Simulation summary

normal Si–Si bond plus 2 extra F atoms near the interface of SiO2 with Si0.75Ge0.25(001) pseudomorphically strained to Si, 1.6 Å from interface 1 on the Si0.75Ge0.25 side
functional: DFT (r2SCAN)
remark: one site in one model; its depth differs with its charge; not checked against measurements
binding energy (positive if bound) relative to 2 separate atoms of interstitial F 8.4 Å into the Si0.75Ge0.25 (Fermi level at the VBM of Si0.75Ge0.25): 3.68 eV
binding energy (positive if bound) relative to 2 separate atoms of interstitial F 8.4 Å into the Si0.75Ge0.25 (Fermi level at mid-gap of Si0.75Ge0.25): 4.25 eV
binding energy (positive if bound) relative to 2 separate atoms of interstitial F 8.4 Å into the Si0.75Ge0.25 (Fermi level at the CBM of Si0.75Ge0.25): 3.90 eV